DFT (PBE) predicts that Au2GeP2 (Cmcm) (constrained to the Au2PbP2 lattice) has an average nearest-neighbor distance ⟨d_NN⟩ of 2.377 angstrom and a mean bond length between the Ge site and its 9 nearest neighbours of 3.283 angstrom.

DFT (PBEsol) gives Pd2SrAs2 (P4/nmm) (constrained to the SrAu2As2 lattice) an average nearest-neighbor distance ⟨d_NN⟩ of 2.780 angstrom and a mean first-shell distance ⟨R⟩ for the Pd site of 2.619 angstrom.

DFT (PBE) predicts that Mn2In2N3Cl3 (P-6m2) (constrained to the Y2Mn2N3Cl3 lattice) has an average nearest-neighbor distance ⟨d_NN⟩ of 2.274 angstrom and a mean bond length between the In site and its 3 nearest neighbours of 2.298 angstrom.

DFT (PBE) predicts that TeP2 (P63/mmc) (constrained to the WP2 lattice) has an average nearest-neighbor distance ⟨d_NN⟩ of 2.119 angstrom and a mean bond length between the Te site and its 6 nearest neighbours of 2.510 angstrom.

DFT (PBE) gives NiCoO2 (P2/m) (-3% biaxial (010) strain at constant perpendicular cell length) an average nearest-neighbor distance ⟨d_NN⟩ of 2.063 angstrom, a min. Co–1NN distance of 2.063 angstrom and a maximum first-shell Co–neighbour separation r_max of 2.063 angstrom.

DFT (PBEsol) predicts that GaAl3O6 (R3) (+3% uniaxial strain along [0001], other dimensions held) has an average nearest-neighbor distance ⟨d_NN⟩ of 1.890 angstrom, a min. Ga–1NN distance of 1.927 angstrom and a maximum first-shell Ga–neighbour separation r_max of 2.114 angstrom.

DFT (PBE) gives Fe2RuBiO6 (R3) (+3.6% shear deformation between [0001] and [1-100]) an average nearest-neighbor distance ⟨d_NN⟩ of 1.990 angstrom, a min. O–1NN distance of 1.923 angstrom and a maximum first-shell O–neighbour separation r_max of 2.373 angstrom.

r²SCAN+rVV10 gives PbCdSSe (R3m) (+3% biaxial strain in the (0001) plane, other dimensions held) an average nearest-neighbor distance ⟨d_NN⟩ of 2.842 angstrom, a min. Pb–1NN distance of 3.007 angstrom and a maximum first-shell Pb–neighbour separation r_max of 3.183 angstrom.